First-principles data

When the type-B CoSi<sub>2</sub>/Si interface with 1/3 ML P in plane 2 and a doping concentration of 3 × 10²⁰ cm⁻³ is calculated with VASP (PBE), the electron barrier is 0.0912 eV, the Fermi level's depth in the slab's own bands is 0.00 eV and the log10 of the p-type contact resistivity is -8.55 Ω cm².
In the lab, Ir on Si shows a Schottky barrier for electrons of 0.93 eV (n-type; contact is a silicide of the listed metal). We ran our DFT code (PBE) on Si(110) with an overlayer of Ir and found that its electron barrier is 0.707 eV, its work of separation is 6.07 J/m² and its pinning slope S is 0.092.
When Ti on 2-plane AlP on GaAs(110) is calculated with our DFT code (LDA), the electron barrier is 1.32 eV, the log10 of the density of mid-gap states is 13.62 per eV and cm² and the work of separation is 2.30 J/m².
We ran our DFT code (PBE) on the NiSi<sub>2</sub>–Si junction (A orientation, doping density 2.5 × 10²⁰ cm⁻³, In fraction 1/3 in plane 2) and found that its electron barrier is 0.547 eV, its work of separation is 2.28 J/m², its Fermi level's depth in the slab's own bands is 0.00 eV and its log10 of the p-type contact resistivity is -9.07 Ω cm².
We ran VASP (PBE) on Lu<sub>3</sub>Si<sub>5</sub>-contacted silicon at a doping level of 2×10²⁰/cm³ and found that its electron barrier is -0.00183 eV, its Fermi level's depth in the slab's own bands is 0.0018 eV, its log10 of the n-type contact resistivity is -9.25 Ω cm² and its log10 of the p-type contact resistivity is -8.04 Ω cm².
We ran our DFT code (LDA) on Sc<sub>3</sub>Si<sub>5</sub>-contacted silicon at a doping level of 2.5×10²⁰/cm³ and found that its electron barrier is -0.0211 eV, its work of separation is 2.85 J/m², its Fermi level's depth in the slab's own bands is 0.021 eV and its log10 of the p-type contact resistivity is -8.40 Ω cm².
When Y<sub>3</sub>Si<sub>5</sub>-contacted silicon at a doping level of 3×10²⁰/cm³ is calculated with our DFT code (PBE), the electron barrier is 0.0499 eV, the work of separation is 2.64 J/m², the Fermi level's depth in the slab's own bands is 0.00 eV and the log10 of the p-type contact resistivity is -8.49 Ω cm².
We ran our DFT code (LDA) on Ag on 3-plane BeTe on GaP(110) and found that its electron barrier is 1.61 eV, its log10 of the density of mid-gap states is 13.21 per eV and cm² and its work of separation is 1.32 J/m².
When Ca/BeTe(3 ML)/Si(110) is calculated with our DFT code (PBE), the electron barrier is 0.489 eV, the log10 of the density of mid-gap states is 13.11 per eV and cm² and the work of separation is 1.15 J/m².
We ran our DFT code (PBE) on Pt on 3-plane BeTe on GaAs(110) and found that its electron barrier is 1.21 eV and its log10 of the density of mid-gap states is 13.11 per eV and cm².
When the Pt/GaP(110) interface with an interlayer of 1 atomic layers of AlP is calculated with our DFT code (PBE), the electron barrier is 1.47 eV, the work of separation is 1.58 J/m² and the pinning slope S is 0.11.
We ran our DFT code (LDA) on the Pd/InP(110) interface with an interlayer of 2 atomic layers of MgS and found that its electron barrier is 1.16 eV, its log10 of the density of mid-gap states is 13.48 per eV and cm², its work of separation is 1.38 J/m² and its pinning slope S is 0.44.